DFT results

When carbon on the oxygen site in quartz (SiO2) (P3_221) (charge -1, spin 1/2, about C1 symmetry, nucleus: O with 2 Si at 1.59 to 1.64 Å, 2.81 Å from the atom with the most spin) is calculated with HSE06, the net p spin on the atom (in its PAW sphere) is 0.004 electrons.
When InMe3 adsorbed on bare monoclinic HfO2(001) (intact molecule, surface coverage 0.95 nm^-2) is calculated with RPBE-D3//r²SCAN+rVV10 (remark: not checked against measurements; the surface is metastable, as it has a lower form), the adsorption energy (negative if bound) is -1.18 eV.
When an O atom (bonded to 1 In, 1 Ga and 1 Zn; 3.16 Å from the defect) at interstitial H (charge -1; as H on metal; nearest metals Zn at 1.6 Å, Ga at 2.4 Å, Ga at 2.6 Å, Zn at 3.3 Å and Zn at 3.4 Å) in amorphous InGaZnO4 (cooled at 270 K/ps) is calculated with r²SCAN (remark: such values missed their lab check; a learned potential made the glass; usually not the lowest form at this charge; includes a lasting rearrangement of the glass), the quadrupole coupling C_Q of ¹⁷O is 5.13 MHz and the field-gradient asymmetry η is 0.49.
We ran scalar-relativistic r²SCAN on a single gas-phase pair of neutral Si and S atoms (lowest-energy electronic state found) and found that its highest occupied orbital energy (0.4 Å apart) is -6.44 eV, its highest occupied orbital energy (0.45 Å apart) is -5.80 eV, its highest occupied orbital energy (0.5 Å apart) is -5.03 eV, its highest occupied orbital energy (0.6 Å apart) is -4.82 eV, its highest occupied orbital energy (0.7 Å apart) is -4.26 eV and its highest occupied orbital energy (0.8 Å apart) is -3.89 eV.
When the etch step (*Si)2(*SiCl)GeCl + Cl2(g) → (*Si)2GeCl2 + *SiCl2 (Cl2 breaking the Ge-Si dimer bond; Ge in place of the reacting Si atom) on (2×1) Si(100) with Cl on every dimer atom, one each (lateral cell area of 1.18 nm²) is calculated with HSE06-D3(BJ)//r²SCAN+rVV10 (remark: not checked against measurements), the adsorption energy before reaction (negative if bound) is -0.19 eV, the reaction energy (from the separated reactants to the product) is -1.27 eV and the reaction energy (from the separated reactants to the product, at the best site found) is -1.37 eV.
We ran optB88-vdW//rev-vdW-DF2 on the reaction SiH3CH3* → CH3* + SiH3* on Si-terminated IrSi(011) (axes b < a < c) precovered with 3.2 (Cp) per nm² (simulation cell of 1.57 nm² in the surface plane) (remark: the same calculation in rev-vdW-DF2 missed its lab check on clean surfaces' barriers; only an estimate, as no saddle converged; the clean surface's cell may differ in width; it binds differently on the clean surface) and found that its energy of the transition state less that on the clean surface, both relative to the gas is 0.65 eV.
We ran harmonic transition-state theory on RPBE//rev-vdW-DF2 on CH3CH2I* → CH2CH2I* + H* on Ru(0001) precovered with 5.9 CH3/nm² (simulation cell of 1.02 nm² in the surface plane) (remark: any barrier to entering the layer is left out; the saddle is mainly another motion than the bond's breaking; further bonds break past the saddle) and found that its log10 of the reaction probability per collision from the gas (300 °C, if the layer doesn't block it) is -11.5.
When the reaction F(g) → F(surface) on Mo(100) surface carrying 20.2 adsorbed fluorine atoms per nm², with no termination before adsorption (lateral cell area of 0.79 nm²) is calculated with rev-vdW-DF2//r²SCAN+rVV10 (remark: r2SCAN+rVV10 missed its lab check; a rebuilt layer, which a real surface needn't reach; r2SCAN+rVV10's magnetism here may be an artefact), the mean reaction energy (from zero up to this coverage) is -4.86 eV.
When H2Se on β-Si3N4(0001) with surface coverages of 6.0 NH2/nm² and 6.0 NH/nm² (intact molecule, surface coverage 0.67 nm^-2) is calculated with r²SCAN+rVV10 (remark: at best metastable, as a reacted form is lower in r2SCAN+rVV10), the net Bader charge on the adsorbate is -0.03 e and the vacuum level shift on adsorption is 0.20 eV.